## Sn4Si4C5Ge3 (space group Pm, #6), (100) biaxial strain, ε = -1.5%
r2SCAN results
density of states N(E) averaged over approximately EF ± 0.4 eV: 0.126 states/eV per atom
average of the two in-plane principal stresses (tension taken as positive): -3.767 GPa